Simulation summary

| Crystal | Symmetry | System | Functional | Result |
|---|---|---|---|---|
| SmCuIn | P-62m | - | r2SCAN | In-site Vzz -5.82 ×10²¹ V/m²; η of the EFG at In 0.64; absolute value of the nuclear quadrupole coupling constant of indium 109 MHz; highest In NQR frequency 17.5 MHz |
| MoNa₂O₆U | P2₁/c, No. 14 | - | r²SCAN+U | calculated Eg 0.51 eV |
| Al₆IrSr | P4/mmm, No. 123 | - | r2SCAN | average Bader volume of Sr 19.2 Å³; average Bader volume of Ir 40.2 Å³; average Bader volume of Al 16.5 Å³ |
| Ir₅La₈Rh | I-4, No. 82 | - | r2SCAN | average volume per atom 25.9 Å³/atom |
| KGeAs | P63mc | - | r²SCAN+rVV10 | average Bader volume of K 22.0 Å³; average Bader volume of Ge 27.5 Å³; average Bader volume of As 30.8 Å³ |
| CoHfMnZr | F-43m, No. 216 | - | r2SCAN | Hf 5d partial density of states at the Fermi level per eV per Hf atom 0.25; Zr 4d partial density of states at the Fermi level per eV per Zr atom 0.27; Mn 3d partial density of states at the Fermi level per eV per Mn atom 0.54; Co 3d partial density of states at the Fermi level per eV per Co atom 0.16 |
| Y₃Zn₂ | P4/mbm, No. 127 | - | r2SCAN | ρλ figure of merit along the worst transport axis 57.7 ×10⁻¹⁶ Ω m² |
| weberite O₇Pb₂Sb₂ | Ima2, No. 46 | Sb-121 Mossbauer data | r2SCAN | mean isomer shift δ with respect to InSb 7.94 mm/s |
| AuLiO₈Yb₄ | Cmmm, No. 65 | - | r2SCAN | average Bader volume of Li 3.0 Å³; average Bader volume of Yb 12.2 Å³; average Bader volume of Au 16.2 Å³; average Bader volume of O 12.6 Å³ |
| Ga₂S₆Sr₃ | C2/c, No. 15 | - | r²SCAN shifted to the HSE06 gap | optical absorption edge at 1 μm⁻¹ (direct transitions only) 4.30 eV; calculated absorption threshold measured from the band-gap energy 0.31 eV; optical absorption edge at 10 μm⁻¹ (direct transitions only) 4.61 eV; direct contribution to the absorption coefficient at 589 nm 0.00 per μm; ideal solar cell efficiency for a 0.5 μm thick absorber with direct absorption only 0.0 % |
| Cu₅FeO₈ | F-43m, No. 216 | - | HSE06 | max. abs. magnetic moment per Fe atom (within atomic spheres) 3.80 Bohr magnetons; max. abs. magnetic moment per Cu atom (within atomic spheres) 1.00 Bohr magnetons; max. abs. magnetic moment per O atom (within atomic spheres) 0.56 Bohr magnetons |
| Na₄Se₄Si | Pnma, No. 62 | - | r²SCAN+rVV10 shifted to the HSE06 gap | RI (long-wavelength limit) 2.07; clamped-ion dielectric permittivity ε(∞) 4.29; RI at 589 nm 2.17; long-wavelength refractive-index anisotropy 0.006; birefringence at a wavelength of 589 nm 0.011; Abbe number Vd 16 |